Task: estimate the PET-OMat-S (machine-learned potential) result for CsScMnCl6 (P312) (remark: without LO-TO splitting).
Answer: highest zone-center phonon frequency 302 cm-1

Task: estimate the PBEsol result for CaAsO₃ (R-3, No. 148).
Answer: refractive index at 193 nm 2.369, extinction coefficient at 193 nm 1.090 and long-wavelength refractive index (mean over directions) 2.517